First-principles data

Calculations on monoclinic C₃CsN₃Se₃ (C2/c) with r2SCAN+rVV10 yield a highest phonon frequency ω_max of 2194 cm^-1, a highest longitudinal-optic mode frequency at the Brillouin zone centre of 2194 cm^-1, a mean phonon frequency of 404 cm^-1, a Debye temperature θD from the average phonon frequency of 776 K, a width of the largest phonon bandgap of 1582 cm^-1 and a ZPE of 75.2 meV per atom.
With r2SCAN + SOC, we obtain for ZrTi2Pt4Sb4 (I-42m) (remark: The undoped crystal's own electrons and holes change the coefficient by 10 μV/K or more up to 10¹⁹ per cm³ at 900 K, and the second set's often at heavier doping and lower temperature too. Those values hang on the gap, and on giving electrons and holes the same relaxation time. HSE06 gives these bands a gap of 1.40 eV) an undoped Seebeck coefficient at 600 K of -24 μV/K and an undoped Seebeck coefficient at 900 K of 5 μV/K.